A neutral Cd monovacancy (V(Cd)) (site 1 of 3) in AlInCd3O6 [R3m, No. 160] (supercell size: 33 atoms, reference: pure elements) was studied in DFT-HSE06 (remark: doubtful: it includes the strain energy of another functional's geometry), where its E_f equals 5.89 eV.
Within r2SCAN+SOC, ordered Sr1.5Ca0.5RhAgN [Fmmm, No. 69] is found to have an atomic volume of 21.4 A^3/atom.